First-principles data

r²SCAN gives FeCoNiZnN (space group Pmmm) (remark: doubtful: the cell and its end members may not have kept one structure) a ΔE<sub>mix</sub> vs. P4/mmm Fe<sub>2</sub>NiZnN and P4/mmm Co<sub>2</sub>NiZnN of 7.703 meV/atom.